GaInTe₂ [R3̄m]; PET-OMat-S (machine-learned potential); formation energy: -0.25 eV/atom
AlMoB [C2/c], Mn_Mo, 1 in 10; DFT (PBEsol); density of states within about 0.4 eV of the Fermi level: 0.310 states/eV per atom; spin polarisation near the Fermi level: 2.02 %; largest spin moment on one atom: 0.114 μB
Heusler Co₂MnGe, Ni_Co, 25% Ni; DFT (PBE) (remark: doubtful: the average over energy may be far from the value at the Fermi level itself, and can even change the other way); spin polarisation near the Fermi level: 6.50 %
MgZn3O4 [Cm], (010) surface, 8.1 Å film; SevenNet-l3i5 (machine-learned potential); surface energy: 1.00 J/m2